1. tetragonal P2Ru2Th (No. 139): r2SCAN magnetic moment 0.00 μB per atom
2. orthorhombic Ba2Cl6Ra (No. 71): r2SCAN+rVV10 magnetic moment 0.00 μB per atom
3. Ac2InSe4Br (Pbam): r2SCAN+rVV10 magnetic moment 0.00 μB per atom
4. tetragonal F6KMo2 (No. 139): r2SCAN+U magnetic moment 0.00 μB per atom
5. orthorhombic Co4MnP (No. 63): r2SCAN magnetic moment 1.58 μB per atom
6. hexagonal Cu3Rh2Sr (No. 191): r2SCAN magnetic moment 0.17 μB per atom
7. tetragonal F3H4NNi (No. 140): r2SCAN magnetic moment 0.00 μB per atom
8. cubic Ho3InN (No. 221): r2SCAN (remark: 4f moments left out) magnetic moment 0.00 μB per atom
9. Gd2WO6 (P212121): r2SCAN+U magnetic moment 0.00 μB per atom
10. monoclinic Fe2NaO4Y (No. 12): r2SCAN+U magnetic moment 0.00 μB per atom
11. AuPb2 (I4/mcm): PBE magnetic moment 0.00 μB per atom
12. triclinic Au3Ni2O10Rb5 (No. 1): r2SCAN+U (remark: the magnetic order is undecided) magnetic moment 0.10 μB per atom
13. tetragonal CsRh2Sb2 (No. 139): r2SCAN magnetic moment 0.00 μB per atom
14. NaTl2TaS4 (I-42m): PBE magnetic moment 0.00 μB per atom
15. rhombohedral BO3Sb (No. 146): PBE magnetic moment 0.00 μB per atom
16. hexagonal cobalt monoxide (No. 194): HSE06 magnetic moment 0.00 μB per atom
17. Ba4P2O (I4/mmm): r2SCAN+rVV10 magnetic moment 0.00 μB per atom
18. Ba2ScVO6 (R-3m): r2SCAN+rVV10 magnetic moment 0.00 μB per atom
19. cubic AgSc2Se4 (No. 227): r2SCAN+rVV10 magnetic moment 0.00 μB per atom
20. BiAl4Se5 (Amm2): r2SCAN+rVV10 magnetic moment 0.00 μB per atom
21. tetragonal InPt4SiTi (No. 123): r2SCAN magnetic moment 0.00 μB per atom
22. orthorhombic CuF4Sr (No. 36): r2SCAN magnetic moment 0.00 μB per atom
23. cubic BrMoS (No. 216): r2SCAN+rVV10 magnetic moment 0.00 μB per atom
24. orthorhombic Br2F4PbSn2 (No. 42): vdW-DF-cx magnetic moment 0.00 μB per atom
25. AgBeF5 (P4/n): r2SCAN magnetic moment 0.00 μB per atom
26. monoclinic Br4LiY3 (No. 11): r2SCAN+D4 magnetic moment 0.00 μB per atom
27. cubic Ag3O4Sr (No. 223): r2SCAN magnetic moment 0.00 μB per atom
28. Hf3TiNi2 (Fmm2): PBE magnetic moment 0.00 μB per atom
29. tetragonal InSnTe4Tl (No. 82): r2SCAN+rVV10 magnetic moment 0.00 μB per atom
30. rhombohedral B2Ba2CdO6 (No. 166): HSE06 magnetic moment 0.00 μB per atom
31. Li8N2Se (I41md): r2SCAN magnetic moment 0.00 μB per atom
32. orthorhombic Cd2MgS3 (No. 36): r2SCAN+rVV10 magnetic moment 0.00 μB per atom